First-principles data

Q: What does PBEsol give for orthorhombic HfZr3Ti2N6 (Amm2)?
A: The volume is 11.1 Å^3/atom.

Q: What does PBEsol give for orthorhombic Y2PF3 (Cmmm) (at 6 GPa)?
A: The directional harmonic mean hole mass ⟨1/m_h*⟩⁻¹ is 1.740 m0.

Task: estimate the HSE06@PBE result for rhombohedral Li4NCl (R-3m) (-3% isotropic strain within the (0001) plane).
Answer: theoretical minimum vertical band gap 3.192 eV

Task: estimate the MACE-MPA-0 (machine-learned potential) result for tetragonal La2FeAlO6 (P4/mmm) (at 6 GPa).
Answer: volume 11.3 Å^3/atom

Q: What does r²SCAN give for rhombohedral LaFeO3?
A: The net spin moment is 0.99 μB per atom.
In experiments on LaFeO3 (orthorhombic perovskite, Pnma), the saturation moment per atom is 0.0088 μB (single crystal, in a saturating field, weak ferromagnetic moment of canted antiferromagnet).

Task: estimate the revPBE result for Ni7Au (Fm-3m) (on the lattice of CuNi7).
Answer: mean density of states in a window of roughly ±0.2 eV centred on E_F 1.528 states/eV per atom, spin polarization near E_F -79.69 % and largest local magnetic moment (spin contribution) 0.685 μB

Q: What does LDA give for cubic MgMn2Se4 (Fd-3m)?
A: The volume is 19.5 Å^3/atom.

Q: What does PBE give for NbC (Fm-3m) (on the lattice of HfC)?
A: The mean density of states in a window of roughly ±0.2 eV centred on E_F is 0.416 states/eV per atom and the average v_F is 7.390 10⁵ m/s.

Task: estimate the PBE result for hexagonal Ti3Co3Ge2Si (P-62m).
Answer: mean density of states in a window of roughly ±0.2 eV centred on E_F 0.845 states/eV per atom and largest local magnetic moment (spin contribution) 0.000 μB

Q: What does SCAN give for Sn2LaTaO6 (C2/m)?
A: The theoretical minimum vertical band gap is 2.259 eV.

Q: What does PBEsol give for Hf2ZrNb2N5 (Immm)?
A: The volume is 11.1 Å^3/atom.

Task: estimate the MACE-MPA-0 (machine-learned potential) result for HfSiN2O (Cm).
Answer: softest optical mode frequency at q = 0 (negative if unstable) 114.5 1/cm

Task: estimate the PBEsol result for a sheet of PtSe2 (+4% uniaxial strain in its plane, at right angles to a shortest lattice vector).
Answer: mean nearest-neighbor separation 2.502 angstrom, thickness d from the bottommost to the topmost atom 2.534 angstrom, shortest Pt–neighbor distance in the first coordination shell 2.502 angstrom, longest Pt–X distance (X = first-shell neighbor) 2.529 angstrom and in-plane strain perpendicular to the loading direction -1.081 %

Task: estimate the PBE result for cubic CuCo4AlSe8 (F-43m).
Answer: theoretical band gap E_g 0.25 eV

Q: What does PBEsol give for kesterite Cu2ZnSnSe4 (I-4) (-2.25% biaxial strain in the (001) plane)?
A: The total energy per atom referenced to zero strain is 5.551 meV/atom.

Q: What does LDA give for trigonal MgPbAs2 (P3m1)?
A: The ΔH_f is -0.12 eV atom⁻¹.